Calculated properties

With rev-vdW-DF2, we obtain for Si2Cl6 adsorbed on Co/Si-terminated CoSi(100) precovered with 20.5 Co per nm² (1.17 nm² cell) (remark: this method missed its lab check on clean surfaces; it may split as it lands; an adsorbed state may be short-lived; it binds differently on the clean surface) a change in adsorption energy relative to the clean surface (positive = weaker binding) of 0.81 eV.
With DFT-r2SCAN, we obtain for the recoil ejection of SiCl from the surface of Si0.5Ge0.5(100)-(2×1) with one H on each dimer atom, then H replaced by Cl at 1.6 per nm² (kick along the outward normal to the group SiCl as a whole, which has 3 Si-Ge bonds to the surface and whose Si lies 1.94 Å below the highest atom, 1.22 nm² cell at 0 K) (remark: not checked against measurements) a rigid separation energy of neutral SiCl from the surface (no atoms relaxed) of 5.85 eV.
With transition-state theory with Eckart tunneling on PW6B95-D3(BJ)//ωB97X-D3(BJ), we obtain for the gas-phase oxidative addition Rh(Me-amd)(CO)2 + CH4 → RhH(Me-amd)(CH3)(CO)2 (Me-amd: N,N'-dimethylacetamidinate) (remark: the same calculation in ωB97M-V missed its lab check on rates; may be far slower at low pressure) a log10(k∞/cm³ molecule⁻¹ s⁻¹) at 100 °C of -36.9, a log10(k∞/cm³ molecule⁻¹ s⁻¹) at 200 °C of -31.8, a log10(k∞/cm³ molecule⁻¹ s⁻¹) at 300 °C of -28.4 and a log10(k∞/cm³ molecule⁻¹ s⁻¹) at 400 °C of -26.0.
With LAK on r2SCAN geometries, we obtain for an In atom (bonded to 6 O; 3.65 Å from the defect) at an O vacancy (charge 0; the missing O was bonded to 3 In; nearest metals In at 1.8 Å, In at 2.0 Å, In at 2.5 Å, Zn at 3.4 Å and Ga at 3.5 Å) in amorphous 2:3:1 indium-gallium-zinc oxide (remark: such values missed their lab check, which had only other elements; a learned potential made the glass) a ¹¹⁵In C_Q of 122 MHz.
Calculations on an In atom (bonded to 5 O; 2.60 Å from the defect) at an O vacancy holding two H (charge +2; as one H on metal and a hydroxyl; the missing O was bonded to 4 In; nearest metals In at 2.1 Å, In at 2.3 Å, In at 2.3 Å, In at 2.7 Å and Zn at 3.7 Å) in amorphous In-Zn oxide (In:Zn = 2:1) with DFT-r2SCAN (remark: such values missed their lab check, which had only other elements; a learned potential made the glass) yield a ¹¹⁵In C_Q of 51 MHz and a quadrupolar asymmetry parameter ηQ of 0.36.
With DFT-r2SCAN, we obtain for an ordinary bond between two As atoms in the near-interface region of Al2O3 on (001)-oriented, As-terminated GaAs (1.5 Å into the GaAs from interface 2, the lower As-terminated (001) face of GaAs against Al2O3, total charge 0, reaction: among the atoms of As-As + H2, a step that breaks As-As, As-H, As-H, O-Al and Al-H and forms As-H, As-H and As-H) (remark: one path at one site in one model; not checked against measurements) a ΔE = E_final − E_initial of -0.32 eV.
Calculations on the ligand transfer F* + BI3 → I* + BFI2, which hands I to a top Al atom (originally bonded to 3 O and 3 F) on fluorinated α-Al2O3(0001), with 15.3 F per nm² (1.37 nm² cell) with ωB97M-V//r2SCAN+rVV10 (remark: not checked against measurements) yield a binding energy of the reactant on the surface before reaction (negative if bound) of -0.46 eV and a ΔE (separated reactants → separated products, most stable surface structure found) of 0.96 eV.
With RPBE + transition-state theory with a kT/h prefactor, we obtain for a near-interface Ge dangling bond backed by three Ge, Al2O3 on Ge(001) (0.7 Å into the Ge from interface 1, the upper (001) face of Ge against Al2O3, total charge 0, reaction: Ge• + NH3 → Ge-NH2 + H) (remark: one path at one site in one model; the bonds that change differ from those named; the released atom ends up bonded, not free; a carrier stays in the bands, so the reacting atoms have another charge; not checked against measurements) a base-10 logarithm of the zero-point-corrected forward rate in s⁻¹ at 125 °C of -1.4, a base-10 logarithm of the zero-point-corrected forward rate in s⁻¹ at 400 °C of 4.7, a base-10 logarithm of the reverse rate constant (s⁻¹) including zero-point energy at 125 °C of -7.9 and a base-10 logarithm of the reverse rate constant (s⁻¹) including zero-point energy at 400 °C of 0.8.
Calculations on MoO2Br2_ad on the Si termination of tetragonal MoSi2(112) already bearing I adatoms at an areal density of 5.6 nm⁻² (1.24 nm² cell) with r2SCAN+rVV10//rev-vdW-DF2 (remark: the same calculation in rev-vdW-DF2 missed its lab check on clean surfaces; the surface itself rearranges; the layer rearranges into a higher form than its reference, and a lower one may exist; the search may have missed a lower arrangement of the layer) yield an adsorption energy (negative values indicate binding) of -2.70 eV.
With DFT-r2SCAN, we obtain for an O atom (bonded to 1 Ti at 1.92 Å and 2 Zr at 2.00 to 2.06 Å; 2.5 Å from the defect's centre; 1.9 Å into the orthorhombic Hf0.5Zr0.5O2 from the electrode's outer plane that the polarization points away from) at interstitial N (1.4 Å outside the electrode's outer plane that the polarization points away from) in a stack of orthorhombic Hf0.5Zr0.5O2 thin film between (111)-oriented TiN electrodes, with 5.6 additional oxygen atoms per square nanometer (remark: one small model of the interface; the oxide has a head-to-head domain wall; includes a wider rearrangement of the stack; atoms move off their sites) a ground-state Bader charge of O of -1.26 e and an electron gain Δn at the core-hole site (bands within ~1 eV of EF) of -0.01.
Calculations on gaseous AsCl2(NEtMe) (name: dichloro(ethylmethylamino)arsine) with binary-encounter-Bethe (BEB) theory on G0W0 levels//ωB97X-D3(BJ) (remark: not checked against measurements) yield an electron-impact TICS at 70 eV of 21.8 Å², an electron-impact TICS at 100 eV of 20.9 Å², an electron-impact TICS at 200 eV of 16.2 Å², an electron-impact TICS at 500 eV of 9.32 Å² and an electron-impact TICS at 1000 eV of 5.60 Å².
With r2SCAN ΔSCF on r2SCAN+rVV10 geometries, we obtain for a surface Ti atom (bonded to 5 O, and to N of the adsorbate; 0.8 Å below the adsorbate-free surface's top heavy atom) beside intact adsorbed N2O on bare anatase TiO2(101) (coverage 0.86 per nm²) (remark: less sure for a transition metal in a compound) a ΔEB(Ti 2p3/2) relative to the substrate line of -0.02 eV, a Ti 2p3/2 CLS in the initial-state approximation, relative to the substrate peak of -0.26 eV and a final-state (screening) contribution to the Ti 2p3/2 binding energy shift from the substrate line of 0.24 eV.
Calculations on rhenium at the scandium position (Re_Sc) in cubic Sc2O3 (on the 8a site with 6 O neighbours at a mean 2.12 Å) with r2SCAN with HSE06 band edges yield a zero-phonon transition energy for electron capture by the q = +2 defect of 3.46 eV, a lattice relaxation energy for electron capture by the +2 charge state of 0.89 eV, a mean phonon energy ħω for electron capture at q = +2 of 82 meV, a Huang–Rhys factor (lower bound) for electron capture in the +2 charge state of 10.9, a classical activation energy for non-radiative electron capture by a centre of charge +2 of 1.85 eV and an emission linewidth at 300 K for electron capture by the +2 charge state of 0.67 eV.
Calculations on the etch step (*Si)2(*SiH)SiH + H(g) → (*Si)(*SiH)SiH2 + *Si• (H• breaking the Si-Si back bond; biaxially strained by -2%) on Si(100)-(2×1), with one H on each dimer atom (1.14 nm² cell) with HSE06-D3(BJ)//r2SCAN+rVV10 (remark: its k-points omit Γ, so the gap may be too wide) yield a calculated HOMO–LUMO gap of the thin slab before the step, including surface states of 2.11 eV, a vacuum-aligned HOMO level of the starting slab of -5.29 eV, a position of the slab's lowest empty level prior to reaction, with the vacuum level set to zero of -3.18 eV and a calculated thin-slab band gap including surface states with the products adsorbed of 1.08 eV.
Calculations on InAlP2 (space group P-4m2) in which Be replaces 3.12% of the Al atoms (3.4×10²⁰ cm⁻³) (ordered alloy, periodic array of neutral dopants, at the undoped r2SCAN lattice, no spin-orbit coupling) with TASK on r2SCAN geometries (remark: the same calculation in HSE06 missed its lab check; the band edge that is followed isn't the host's outermost in this method) yield a calculated Eg(doped) − Eg(undoped), taken between host-like band edges of -0.018 eV.
With ωB97X-D3(BJ), we obtain for the transition state for the gas-phase abstraction reaction TaF5 + GeH3 → TaF4 + GeH3F (doublet path) a d(Ta–F) of the breaking bond of 2.17 Å, a breaking-bond Ta-F MBO of 0.37, a length of the forming Ge–F bond of 1.92 Å and a Mayer bond order of the forming Ge-F bond of 0.52.